First-principles data

Compound, Space group, Case, Functional, (+/−) level relative to the valence band maximum [eV], (+/−) level's depth below the conduction band minimum [eV]
SrGe₂P₂, P4₂mc, O on the P site (O(P)), HSE06, 0.81, 0.31